Simulation summary

With r2SCAN+rVV10, we obtain for InGa2P3 in P3m1 a density of 4.40 g/cc, a signed distance to the hull of all other phases (positive above) of 36 meV per atom and a cohesive energy of the solid of 3.65 eV per atom.

When CdBr2 (R-3m) is measured, the density is 5.192 g/cm³ (C19) and the cohesive energy is 2.27 eV per atom. With r2SCAN+rVV10, we obtain for CdCl2-type cadmium dibromide a density of 5.24 g/cc and a cohesive energy of the solid of 2.48 eV per atom.

Calculations on Ge4Mo3N9 in R3m with r²SCAN yield a density of 6.44 g/cc, a signed distance to the hull of all other phases (positive above) of 48 meV per atom, a cohesive energy of the solid of 5.05 eV per atom and an electronic DOS g(EF) of 0.08 per eV per atom.

Calculations on Sb(BO3)(TeO3) in P3 with r2SCAN+rVV10 yield a density of 5.31 g/cc, a signed distance to the hull of all other phases (positive above) of 21 meV per atom and a cohesive energy of the solid of 4.86 eV per atom.

With r²SCAN, we obtain for the barium gallium silicide BaGaSi5 in Pnma a density of 3.99 g/cc, a cohesive energy of the solid of 4.21 eV per atom and an electronic DOS g(EF) of 0.144 per eV per atom.

With r2SCAN+rVV10, we obtain for Ge5Te3SeS in R3m a density of 5.72 g/cc, a signed distance to the hull of all other phases (positive above) of 70 meV per atom and a cohesive energy of the solid of 3.42 eV per atom.

Calculations on ZnBe3Te4 in Pmn21 with r²SCAN yield a density of 5.21 g/cc, a signed distance to the hull of all other phases (positive above) of 13 meV per atom and a cohesive energy of the solid of 3.22 eV per atom.

Calculations on the technetium rhodium germanide Tc8RhGe in Amm2 with r²SCAN yield a density of 11.26 g/cc, a signed distance to the hull of all other phases (positive above) of 21 meV per atom, a cohesive energy of the solid of 6.03 eV per atom and an electronic DOS g(EF) of 0.70 per eV per atom.

Calculations on MgGa6Al5Nb3O24 in Cm with r²SCAN yield a density of 4.81 g/cc, a signed distance to the hull of all other phases (positive above) of 30 meV per atom and a cohesive energy of the solid of 5.89 eV per atom.

Calculations on the indium gallium nitride InGaN2 in Pmc21 with r2SCAN+rVV10 yield a density of 6.66 g/cc, a signed distance to the hull of all other phases (positive above) of 31 meV per atom and a cohesive energy of the solid of 4.22 eV per atom.

Calculations on LaHfN2 in Fd-3m with r²SCAN yield a density of 9.95 g/cc, a signed distance to the hull of all other phases (positive above) of 42 meV per atom, a cohesive energy of the solid of 6.70 eV per atom and an electronic DOS g(EF) of 0.19 per eV per atom.

With r²SCAN, we obtain for Sn3Si2O(PO4)6 in R-3 a density of 3.19 g/cc, a signed distance to the hull of all other phases (positive above) of -5 meV per atom and a cohesive energy of the solid of 5.44 eV per atom.